At the LDA + Kubo-Greenwood on PBEsol geometries level, B randomly substituted for Si in WSi2 [I4/mmm] (12.2 per 100 lattice sites, or 18% of the Si sites, atoms at rest, averaged over directions) (remark: not checked against measurements; the extrapolation to zero broadening is over 20% unsure; the host has few or slow carriers, so it may be off severalfold) shows a residual (zero-temperature) resistivity of 43.6 μΩ·cm and a residual resistivity per unit defect concentration of 3.6 μΩ cm per % of sites.